Q: What does DFT-r2SCAN give for Si_Ti in an amorphous-Al<sub>2</sub>O<sub>3</sub> stack between TiN(001) electrodes carrying 5.2×10¹⁴ additional O per cm² (1.0 Å from the electrode's outer plane at interface 1, at a site bonded to 5 N + 1 O, 8.6×10¹³ per cm²) (remark: one site in one model; the defect moves or rebonds away from this site)?
A: The closest-neighbor bond length of the Si atom, to O is 1.550 angstrom and the QTAIM atomic charge of Si is 3.21 e.